a regular Al-O bond near the interface of Al2O3 on cation-terminated In0.5Ga0.5As(001) (1.3 Å into the amorphous Al2O3 from interface 1, the upper cation-terminated (001) face of In0.5Ga0.5As against Al2O3, total charge 0, reaction: among the atoms of Al-O + HCl, a step that breaks In-Cl, O-Al, Al-O and O-H and forms As-In, O-H, Al-O and Al-Cl) was studied in RPBE (remark: one path at one site in one model; an end point may not be fully relaxed; not checked against measurements), where its IS energy referenced to the separated reactants, neutral site and gas-phase HCl equals 0.25 eV.